formula; space group; functional; result
VFeRhIr intermetallic; I-4m2, No. 119; DFT-r2SCAN; largest sphere-integrated spin magnetisation 3.13 μ_B
thallium palladium fluoride (TlPdF4); C2/c, No. 15; DFT-r2SCAN; "largest sphere-integrated spin magnetisation 0.54 μ_B; energy of the lowest competing magnetic order relative to the lowest altermagnetic order -0.9 meV per magnetic atom"